First-principles data

## bare AlN(10-10), ordered monolayer of the phosphonic acid C12H27O3P (R-PO(OH)2 → RPO3H* + H*, R = dodecyl, H* on a surface anion)
r²SCAN+rVV10 on rev-vdW-DF2 geometries results
remark: not checked against measurements; a small difference, which magnifies errors; at one density or more, protons moved, so the layer isn't quite the equation's product; at one density or more, the molecules pull a cation off the surface, and may etch it
reaction energy per added molecule (on going from 3.24 to 4.32 per nm², negative if favourable): -4.2 eV

## bare rutile TiO2(110), ordered monolayer of the sulfonic acid C8H18O3S (R-SO3H → RSO3* + H*, R = octyl, H* on a surface anion)
r²SCAN+rVV10 on rev-vdW-DF2 geometries results
remark: not checked against measurements; sensitive to the slab's thickness; a small difference, which magnifies errors
reaction energy per added molecule (on going from 2.61 to 3.49 per nm², negative if favourable): -1.8 eV

## bare monoclinic ZrO2(001), ordered monolayer of the amine C8H19N (R-NH2 → RNH2*, R = octyl)
optB88-vdW on rev-vdW-DF2 geometries results
remark: not checked against measurements; the surface may rebuild to a lower form; a small difference, which magnifies errors; at one density or more, includes a rearrangement of the surface
reaction energy per added molecule (on going from 2.48 to 3.73 per nm², negative if favourable): -2.2 eV

## adsorbate-free Al(111) surface, ordered monolayer of the amine C10H6F17N (R-NH2 → RNH2*, R = 1H,1H,2H,2H-perfluorodecyl)
optB88-vdW on rev-vdW-DF2 geometries results
remark: not checked against measurements; a thicker slab binds a little more weakly; a small difference, which magnifies errors
reaction energy per added molecule (on going from 2.42 to 2.90 per nm², negative if favourable): -1.6 eV
reaction energy per added molecule (on going from 2.90 to 3.63 per nm², negative if favourable): -2.0 eV